First-principles data

DFT-r2SCAN run on B11 TiCu (101), t_film = 13.8 Å finished: surface energy = 2.4 J/m2